At the RPBE-D3//r2SCAN+rVV10 level, NO on the (101) surface of α-cristobalite SiO2 carrying 4.9 Si–CH3 groups per nm² (intact molecule, surface coverage 0.61 nm^-2) (remark: not checked against measurements; at best metastable, as a reacted form is lower in r2SCAN+rVV10) shows an adsorption energy (negative if bound) of -0.15 eV. According to r2SCAN+rVV10//rev-vdW-DF2, OCHCHCO_ads on rhodium (100) (remark: the same calculation in rev-vdW-DF2 missed its lab check) has an adsorption energy (negative if bound) of -3.53 eV and a formation energy (against H2O(g), CH4(g) and H2(g)) of 3.19 eV. At the RPBE//rev-vdW-DF2 level, cyclo-CH2CH2CH2CH2CH2CH2_ads at the Al/Ru-terminated RuAl(110) surface (remark: the same calculation in rev-vdW-DF2 missed its lab check) shows an adsorption energy (negative if bound) of 0.21 eV and a formation energy (against CH4(g) and H2(g)) of 4.93 eV. According to RPBE//rev-vdW-DF2, Co(CO)3(NO) adsorbed on the Si-terminated (111) face of CoSi2 after preadsorption of 3.6 CO species per nm² (slab cell with a surface area of 1.12 nm²) (remark: the same calculation in rev-vdW-DF2 missed its lab check on clean surfaces) has an adsorption energy (negative if bound) of 0.98 eV.